Computed values

PBE predicts that CsRbTl2Bi4O8 in C2 has an electron band mass of 0.70 m_e.
PBEsol gives Sc4InAl2GaN8 in P2/m an electron band mass of 0.26 m_e.
PBE+D3(BJ) gives a nanosheet of GeP in C2/m (2L) an electron band mass of 0.33 m_e.
PBEsol gives CaPbHfTiO6 in Pm (remark: doubtful) an electron band mass of 1.00 m_e.
PBE gives CaMgO4 in P21/c (remark: doubtful) an electron band mass of 1.86 m_e.
PBE gives B6P5N in P31m an electron band mass of 0.34 m_e.
LDA predicts that ScSbSe2Te in R3m has an electron band mass of 0.49 m_e.
PBEsol predicts that K2Ag2TiTe4 in P42/mcm has an electron band mass of 1.31 m_e.
PBE predicts that CsRbH4P2O8 in Pm has an electron band mass of 0.50 m_e.
PBE predicts that HfZrTiGeO8 in Pmmm has an electron band mass of 0.40 m_e.
PBE+D3(BJ) predicts that Hf2SeS3 in Cm (remark: doubtful) has an electron band mass of 0.51 m_e.
r2SCAN gives a nanosheet of Zr8S12TeSe3 an electron band mass of 0.44 m_e.
r2SCAN+D3(BJ) predicts that ZrMo2O8 in P-3m1 has an electron band mass of 0.85 m_e.
r2SCAN gives SnGeSi2O8 in C2 an electron band mass of 0.60 m_e.
PBEsol gives Ga5P4Sb in Imm2 an electron band mass of 0.07 m_e.
GLLB-SC gives a nanosheet of MoTeSe in C2/m (2L) (remark: doubtful) an electron band mass of 0.65 m_e.
PBEsol predicts that ScAl3O6 in R3 has an electron band mass of 2.37 m_e.
RPBE gives Al4PSbAs2 in Pm an electron band mass of 0.19 m_e.
LDA predicts that Ge2SSe in P21/m has an electron band mass of 0.25 m_e.
Measurements on CdS (wurtzite, P63mc) find an electron mass of 0.208 m_e. r2SCAN gives zinc-blende CdS in F-43m an electron band mass of 0.15 m_e.
PBE gives a sheet of WMo2S6 in Cm (2 layers) an electron band mass of 0.43 m_e.
r2SCAN+rVV10 gives a nanosheet of B2O3 in R-3c (3L) an electron band mass of 0.58 m_e.
LDA (VWN) predicts that a sheet of ZrNCl in R-3m (1 layer) has an electron band mass of 0.58 m_e.
PBE gives Ga5P3As2 in R3m an electron band mass of 0.06 m_e.
PBE gives HfZrGe2O8 in Pm an electron band mass of 0.69 m_e.
RPBE predicts that a nanosheet of Mo2TeS3 has an electron band mass of 0.63 m_e.
PBE predicts that MoAsF in R3m has an electron band mass of 0.83 m_e.
PBE predicts that TaNbV2Se10 in Cm (remark: doubtful: the gap is so narrow that the bands may be inverted) has an electron band mass of 1.60 m_e.
PBE predicts that Cd4HgS5 in R3m has an electron band mass of 0.08 m_e.
PBEsol gives MgZnCdO3 in Cm an electron band mass of 0.17 m_e.
LDA gives ScGe2SbS5 in P3m1 (remark: doubtful) an electron band mass of 0.76 m_e.
PBEsol gives Ca4Cl5F3 in P-43m an electron band mass of 0.61 m_e.